First-principles data

bare Ru(0001) versus amorphous SiO2 with 4.1 OH per nm², initial uptake of tricarbonyl(1,3-cyclohexadiene)ruthenium after the inhibitor bis(dimethylamino)dimethylsilane (100 Pa; a full layer wherever it stays), precursor at 10 Pa
functional: transition-state theory on optB88-vdW//r2SCAN+rVV10 (no better than guessing on published processes)
remark: r2SCAN+rVV10 missed its lab check on sticking probabilities; first steps on ideal surfaces, not a film's selectivity; one patch of a glass that a learned potential made; the slab has a lower form; this approach missed its lab check on selectivity; uptake on Ru(0001) is rough; uptake on SiO2 may be too high
log10 uptake rate on Ru(0001) minus log10 uptake rate on SiO2 at 150 °C: 7.5
log10 uptake rate on Ru(0001) minus log10 uptake rate on SiO2 at 250 °C: 5.7
log10 uptake rate on Ru(0001) minus log10 uptake rate on SiO2 at 350 °C: 4.5